Computed values

Calculations on BaTiSi2O7 (space group P4bm) with r²SCAN yield a ρ of 3.81 g/cc, a formation energy with respect to competing phases of 21 meV per atom and an E_coh of 6.48 eV/atom. With AMSET in r2SCAN with spin-orbit coupling, we obtain for KAg2Cl3 (space group Immm) a Seebeck coefficient calculated with AMSET at 300 K and a hole concentration of 10¹⁹ cm⁻³ of 489 μV K⁻¹.